Task: estimate the DFT (r2SCAN) result for Ga6Al4As3NP6 [C2, No. 5].
Answer: mean distance from N to its 4 nearest neighbours 2.022 Å and mean distance from As to its 4 nearest neighbours 2.433 Å

Q: What does DFT (r2SCAN) give for Ga3AlN3As [Pm]?
A: The mean distance from N to its 4 nearest neighbours is 2.002 Å.